DFT results

With PET-MAD-S 1.6 (machine-learned potential), we obtain for LaN6Y5 [C2/m, #12] a V/N of 15.3 Å³/atom.
Calculations on the (010) surface of Mg2SSe [Pmmn] (16.0 Å film) with HSE yield a theoretical lowest direct bandgap of 3.220 eV.
With GGA-PBEsol, we obtain for Ga_B in BLaMn2Si2 [P4/mmm, #123] (1 in every 4 substituted) a mean density of states in a window of roughly ±0.4 eV centred on EF of 0.628 states/eV per atom, a spin polarisation in the vicinity of the Fermi level of -13.18 %, a net spin magnetisation per cell of 4.262 μB and a highest spin moment of any atom of 0.815 μB.
With SCAN+rVV10, we obtain for a neutral Na vacancy (site 1 of 2) in Na2CaSnBr6 [R3] (30-atom cell, from the pure elements) (remark: doubtful: it includes the strain energy of another functional's geometry) a formation energy E_f of 3.81 eV.